DFT results

| formula | symmetry | case | functional | proportion of lattice thermal conductivity due to interband phonon tunnelling at 300 K (Boltzmann transport, machine-learned interatomic potential) [%] | four-phonon scattering fraction for heat-carrying phonons at 300 K (BTE, MLIP) [%] | phonon mean free path at which the normalized cumulative κL reaches 0.5 (BTE with an MLFF, T = 300 K) [nm] | lattice thermal conductivity κa at 300 K (Boltzmann transport, ML potential) [W m-1 K-1] | κL along b at 300 K (BTE, MLIP) [W m-1 K-1] | κL,c(300 K) from MLIP + phonon BTE [W m-1 K-1] |
|---|---|---|---|---|---|---|---|---|---|
| Ba₂CaBi₂ | Pnma | temperature: 300 | Boltzmann equation in PET-MAD, on a structure that the potential relaxed and DFT didn't | 22.00 | 12.0 | 10.1 | 0.38 | 0.62 | 0.47 |